First-principles data

## clean (100) surface of TiN, MoF6 adsorbed on a full inhibitor layer of bis(dimethylamino)dimethylsilane (bound by SiMe2(NMe2)2 → SiC4H12N* + C2H6N*; 1.1 per nm²), 1.78 nm² cell, gas at 10 Pa
transition-state theory on r²SCAN+rVV10 results
remark: not checked against measurements; its electronic state is in doubt; with estimated vibrations
log10(equilibrium coverage) of the molecularly adsorbed species at 400 °C, as a fraction of sites and with reactions neglected: 0.0

## a-Al2O3 slab with 7.2 surface OH per nm², Mo(C6H6)2 adsorbed on a full inhibitor layer of aniline (bound by aniline + OH* → C6H6N* + H2O; 4.5 per nm²), less one molecule per cell,, 1.11 nm² cell, gas at 10 Pa
transition-state theory on r²SCAN+rVV10 results
remark: not checked against measurements; a structure isn't fully relaxed; one patch of a glass that a learned potential made; the slab has a lower form; with estimated vibrations
log10(equilibrium coverage) of the molecularly adsorbed species at 250 °C, as a fraction of sites and with reactions neglected: -6.9